First-principles data

At the r2SCAN+rVV10 level, the reaction O-H* + O-Co(C5H5)* → (O)2Co* + CpH (later ligand exchange; following O-H* + CoCp2 → O-Co(C5H5)* + CpH; the grafted Co is bonded to one O and one OH of the surface) on amorphous SiO2 surface bearing 4.1 OH groups per nm² (1.45 nm² cell) (remark: this method missed its lab check on barriers; a spin crossing wasn't calculated; one patch of a glass that a learned potential made) shows an activation barrier of 1.08 eV, a reverse barrier (from the adsorbed products) of 0.58 eV and an overall barrier (largest rise from any state to a later one, desorption included) of 1.83 eV.

According to RPBE//r2SCAN+rVV10, the reaction SiH2Cl2(g) → SiH2Cl* + Cl* (dissociative adsorption; SiH2Cl goes to the Ge atom and Cl to the Si atom) at the two atoms of one dimer (bare Ge and bare Si) on H-terminated Ge(001)-(2×1) except at the reaction site (2.56 nm² cell) (remark: r2SCAN+rVV10 missed its lab check on barriers; a barrierless path may exist) has an activation barrier (from the adsorbed state) of 0.22 eV, a transition-state energy (relative to the separated reactants) of 0.34 eV, a reverse barrier of 1.54 eV and an overall barrier (largest rise from any state to a later one) of 0.34 eV.

At the r2SCAN+rVV10 level, the reaction TiI4 → TiI3* + I* on clean TiN(100) surface (1.16 nm² cell) (remark: this method missed its lab check on barriers) shows an activation barrier (from the adsorbed state) of 0.75 eV and a transition-state energy (relative to the separated reactants) of -3.74 eV.

At the rev-vdW-DF2//r2SCAN+rVV10 level, the reaction MoCl5 → MoCl4* + Cl* (dissociative adsorption) on clean (-111) facet of monoclinic HfO2 (1.31 nm² cell) (remark: r2SCAN+rVV10 missed its lab check on barriers) shows an activation barrier (from the adsorbed state) of 0.32 eV, a transition-state energy (relative to the separated reactants) of -2.70 eV and a reverse barrier of 0.46 eV.